{"compound": "YB₆ (yttrium hexaboride)", "space_group": "Pm3̄m, No. 221", "system": "Pd substitutional on Y (PdY), substituted fraction x = 1/4", "method": "optB88-vdW", "electronic density of states near the Fermi level (within about 0.4 eV) [states/eV per atom]": 0.098}
{"compound": "AgPdPb₈", "space_group": "C222, No. 21", "method": "r²SCAN", "electronic density of states near the Fermi level (within about 0.4 eV) [states/eV per atom]": 0.452}